DFT results

Q: What does RPBE on rescaled r²SCAN geometries give for a freestanding (110) thin film (t = 0.67 nm) of W [Im-3m] (3 atomic layers, with 7 H atoms/nm² adsorbed in an ordered layer on the top face, 300 K, current along [1-1-1]) (remark: not checked against measurements)?
A: The ballistic-limit G/W (chemical potential shift Δμ = -0.2 eV) is 10.5 G₀/nm, the ballistic-limit G/W (chemical potential shift Δμ = -0.1 eV) is 9.65 G₀/nm, the ballistic-limit G/W (chemical potential shift Δμ = +0.1 eV) is 9.99 G₀/nm and the ballistic-limit G/W (chemical potential shift Δμ = +0.2 eV) is 10.9 G₀/nm.

Task: estimate the PBEsol on rescaled r²SCAN geometries result for a free-standing 1.84 nm thick (110) film of CuAl2 [I4/mcm] (17 atomic layers, both faces Al-terminated and cut 1.35 Å above the next Al layer, 300 K, current along [1-1-1]) (remark: not checked against measurements).
Answer: ballistic-limit G/W (chemical potential shift Δμ = -0.2 eV) 20.6 G₀/nm, ballistic-limit G/W (chemical potential shift Δμ = -0.1 eV) 20.0 G₀/nm, ballistic-limit G/W (chemical potential shift Δμ = +0.1 eV) 19.0 G₀/nm and ballistic-limit G/W (chemical potential shift Δμ = +0.2 eV) 17.9 G₀/nm

Q: What does r2SCAN give for a freestanding (100) thin film (t = 0.43 nm) of NiAl [Pm-3m] (3 atomic layers, both faces Al-terminated, 300 K, current along [011]) (remark: not checked against measurements)?
A: The ballistic conductance divided by width (G<sub>b</sub>/W) is 8.52 G₀/nm, the ballistic conductance per unit area is 1.54 ×10¹⁵ S/m², the bulk-normalized ballistic conductance per area is 1.50 and the fraction of bulk conductivity at the same constant scattering time is 1.54.

Q: What does PBEsol + non-self-consistent spin-orbit coupling on rescaled r²SCAN geometries give for a freestanding (111) thin film (t = 3.01 nm) of RuAl [Pm-3m] (35 atomic layers, both faces Al-terminated, 300 K, current along [10-1]) (remark: not checked against measurements)?
A: The ballistic-limit G/W (chemical potential shift Δμ = -0.2 eV) is 38.4 G₀/nm, the ballistic-limit G/W (chemical potential shift Δμ = -0.1 eV) is 34.4 G₀/nm, the ballistic-limit G/W (chemical potential shift Δμ = +0.1 eV) is 31.5 G₀/nm and the ballistic-limit G/W (chemical potential shift Δμ = +0.2 eV) is 27.8 G₀/nm.

Task: estimate the PBEsol + non-self-consistent spin-orbit coupling on rescaled r²SCAN geometries result for a freestanding (001) thin film (t = 0.59 nm) of NbAs [I4<sub>1</sub>md] (4 atomic layers, unlike faces with the top one Nb-terminated, with 8.3 O atoms/nm² adsorbed in an ordered layer on the top face, 300 K, current along the more conductive in-plane <100> axis) (remark: not checked against measurements).
Answer: ballistic conductance divided by width (G<sub>b</sub>/W) 3.92 G₀/nm, ballistic conductance per unit area 0.520 ×10¹⁵ S/m², bulk-normalized ballistic conductance per area 11.2 and fraction of bulk conductivity at the same constant scattering time 12.0

Q: What does PBEsol on rescaled r²SCAN geometries give for a freestanding (110) thin film (t = 0.68 nm) of WSi<sub>2</sub> [I4/mmm] (3 atomic layers, with 5.6 Cl atoms/nm² adsorbed in an ordered layer on the top face, 300 K, current along [1-10]) (remark: not checked against measurements)?
A: The ballistic conductance divided by width (G<sub>b</sub>/W) is 5.43 G₀/nm, the ballistic conductance per unit area is 0.618 ×10¹⁵ S/m², the bulk-normalized ballistic conductance per area is 4.50, the fraction of bulk conductivity at the same constant scattering time is 2.10, the relative contribution of the majority spin channel to the total ballistic conductance is 49 % and the G<sub>bal</sub>/G<sub>bal</sub>,clean along the same crystal direction is 0.741.

Q: What does RPBE on rescaled r²SCAN geometries give for a freestanding (101) thin film (t = 0.75 nm) of Mo<sub>2</sub>N [I4<sub>1</sub>/amd] (12 atomic layers, both faces Mo-terminated and cut 0.94 Å above the next Mo/N layer, 300 K, current along [1-1-1]) (remark: not checked against measurements)?
A: The ballistic-limit G/W (chemical potential shift Δμ = -0.2 eV) is 6.41 G₀/nm, the ballistic-limit G/W (chemical potential shift Δμ = -0.1 eV) is 5.50 G₀/nm, the ballistic-limit G/W (chemical potential shift Δμ = +0.1 eV) is 5.16 G₀/nm and the ballistic-limit G/W (chemical potential shift Δμ = +0.2 eV) is 4.30 G₀/nm.

Q: What does RPBE on rescaled r²SCAN geometries give for a freestanding (100) thin film (t = 1.77 nm) of CoSi<sub>2</sub> [Fm-3m] (13 atomic layers, both faces Si-terminated, 300 K, current along [001]) (remark: not checked against measurements)?
A: The ballistic conductance divided by width (G<sub>b</sub>/W) is 19.9 G₀/nm, the ballistic conductance per unit area is 0.861 ×10¹⁵ S/m², the bulk-normalized ballistic conductance per area is 1.09 and the fraction of bulk conductivity at the same constant scattering time is 0.919.

Task: estimate the RPBE on rescaled r²SCAN geometries result for a freestanding (001) thin film (t = 1.19 nm) of PtSi [Pnma] (16 atomic layers, both faces Si-terminated and cut 0.66 Å above the next Pt layer, 300 K, current along [100]) (remark: not checked against measurements).
Answer: ballistic conductance divided by width (G<sub>b</sub>/W) 4.21 G₀/nm, ballistic conductance per unit area 0.271 ×10¹⁵ S/m², bulk-normalized ballistic conductance per area 0.625 and fraction of bulk conductivity at the same constant scattering time 0.448

Task: estimate the PBEsol + non-self-consistent spin-orbit coupling on rescaled r²SCAN geometries result for a free-standing 0.42 nm thick (111) film of RuSi [Pm-3m] (5 atomic layers, both faces Si-terminated, 300 K, current along [1-21]) (remark: not checked against measurements).
Answer: ballistic-limit G/W (chemical potential shift Δμ = -0.2 eV) 3.89 G₀/nm, ballistic-limit G/W (chemical potential shift Δμ = -0.1 eV) 4.20 G₀/nm, ballistic-limit G/W (chemical potential shift Δμ = +0.1 eV) 5.26 G₀/nm and ballistic-limit G/W (chemical potential shift Δμ = +0.2 eV) 4.15 G₀/nm

Q: What does PBEsol + non-self-consistent spin-orbit coupling on rescaled r²SCAN geometries give for a freestanding (110) thin film (t = 1.09 nm) of Ir [Fm-3m] (8 atomic layers, with 9.5 O atoms/nm² adsorbed in an ordered layer on the top face, 300 K, current along [001]) (remark: not checked against measurements)?
A: The ballistic conductance divided by width (G<sub>b</sub>/W) is 14.4 G₀/nm, the ballistic conductance per unit area is 1.03 ×10¹⁵ S/m², the bulk-normalized ballistic conductance per area is 0.527 and the fraction of bulk conductivity at the same constant scattering time is 0.228.

Q: What does r2SCAN give for a freestanding (100) thin film (t = 0.62 nm) of Ag [Fm-3m] (3 atomic layers, 300 K, current along [011]) (remark: not checked against measurements)?
A: The ballistic conductance divided by width (G<sub>b</sub>/W) is 7.52 G₀/nm, the ballistic conductance per unit area is 0.946 ×10¹⁵ S/m², the bulk-normalized ballistic conductance per area is 1.04 and the fraction of bulk conductivity at the same constant scattering time is 0.952.